Q: What does PBE0-D3(BJ)//ωB97X-D3(BJ) give for gaseous HN3 (name: hydrazoic acid) (remark: this method's mean absolute error is over its lab check's limit; the ion is at best metastable)?
A: The EA_adiab is -0.08 eV.

Task: estimate the r2SCAN + spin-orbit coupling result for Chevrel-phase Mo3S4 (r2SCAN lattice parameters and atomic positions).
Answer: vF (Fermi-surface average) 1.96 ×10⁵ m/s

Q: What does r²SCAN give for gold interstitial in amorphous TiSi (initially placed in the largest voids and relaxed, averaged over sites) (remark: this method missed its lab check; a learned potential made the glass; single hops understate the barrier to diffusion)?
A: The minimum single-hop barrier is 0.99 eV and the solution energy at the saddle point of the lowest-barrier hop, relative to bulk Au is 1.49 eV.

Task: estimate the r2SCAN+rVV10 with HSE06 band edges result for As on Mo's site in 2H-MoTe2 [P63/mmc] (with the pure elements as reservoirs) (remark: not checked against measurements).
Answer: formation energy (EF = Eg/2) 3.13 eV and energetically most favorable charge state, Fermi level halfway between VBM and CBM 0.00 e

Task: estimate the rev-vdW-DF2//r2SCAN+rVV10 result for the reaction N-[C3H7Cl2Si]* + MoO2Cl2 → N-MoOCl2(O[C3H7Cl2Si])* at a full inhibitor layer of trichloro(propyl)silane (bound by Si(nPr)Cl3 + H* → SiC3H7Cl2* + HCl; 2.6 per nm²), less one molecule per cell, on amorphous Si3N4 with 4.3 NH2 and 4.3 NH per nm² (1.16 nm² cell) (remark: not checked against measurements; its edge-sharing tetrahedra may be unusually reactive; one patch of a glass that a learned potential made; the slab has a lower form).
Answer: ΔE_rxn (separated reactants → adsorbed products) -0.34 eV

Q: What does HSE06 give for interstitial Zn in 1T-HfS2 [P-3m1] (remark: a further charge may be stable; a lower state may be missing; this method missed its lab check)?
A: The max. stable charge state q is 2 e and the minimum stable charge q_min is 0.00 e.

Task: estimate the vdW-DF2 result for HfCl4 adsorbed on TiN(111), with a full layer of O in the places of the next N (coverage 1.08 per nm², intact) (remark: not checked against measurements; an idealized termination; at best metastable, as a reacted form is lower in r2SCAN+rVV10).
Answer: adsorption energy, defined as E(adsorbate/surface) − E(surface) − E(free adsorbate) -0.44 eV

Q: What does HSE06 ΔSCF on r2SCAN+rVV10 geometries give for a C atom (in C7H13N2Zr; bonded to 3 H and N; one of 2 alike) of the adsorbed product of the step O-Zr(C5H5)(NMe2)2* + NH3 → O-Zr(C5H5)(NH2)(NMe2)* + HNMe2 (earlier: ZrCp(NMe2)3 binds at O-H and loses NMe2 as HNMe2) on (101) surface of α-cristobalite SiO2 with a single-silanol density of 4.9 nm⁻² (surface concentration Γ = 0.61 nm⁻²) (remark: its lab check passed, but had no case like this; the product may have lower forms)?
A: The binding energy Eb of the carbon 1s level with respect to the vacuum level of the surface without adsorbates (calibrated to one measured line) is 291.30 eV.

Q: What does r2SCAN+rVV10 give for one He atom in non-crystalline Si2N2O (closest guest–host pair He···O at 2.02 Å, in one cell's bottleneck, bounded by a ring of 6 Si, 4 N and 2 O and centred 1.88 Å from the nearest atom of the glass without the guest) (remark: not checked against measurements; a learned potential made the glass)?
A: The percolation barrier for permeation through the glass, measured from the free gas is 1.17 eV, the Ea for diffusion (highest transition state on the easiest route through the glass vs. the most stable site) is 1.20 eV and the zero-point energy (ZPE) correction to the energy barrier for permeation is 0.08 eV.

Q: What does B3LYP-D4/C-PCM give for the fourth transition state in the aqueous cleavage of the Si-N bond of Si(NH2)2(OH)-N(SiH3)2 (a cluster model of silicon nitride) by HF (3 further explicit waters, etchant at 1 mol/L, associative path; at this point: H transfer)?
A: The distance between the central Si and the leaving N is 1.950 Å and the magnitude of the imaginary wavenumber is 353 cm^-1.

Q: What does RPBE give for the Σ33 [11-2](714) symmetrical tilt grain boundary in body-centered cubic tantalum (remark: not checked against measurements; may depend on the cell's size)?
A: The work of separation (W_sep) is 3.56 J/m2.

Q: What does RPBE//rev-vdW-DF2 give for the reaction 1/2 [RhCl(PF3)2]2(g) + 1/2 chd(g) → Rh(s) + 1/2 C6H6(g) + 2 PF3(g) + HCl(g) (chd: 1,3-cyclohexadiene) (remark: this method missed its lab check, putting depositions too far uphill)?
A: The reaction energy (electronic) is 0.78 eV, the Gibbs free energy of reaction at 200 °C and 1 bar partial pressure of each gas is -1.27 eV, the Gibbs free energy of reaction at 300 °C and 1 bar partial pressure of each gas is -1.64 eV and the Gibbs free energy of reaction at 400 °C and 1 bar partial pressure of each gas is -2.01 eV.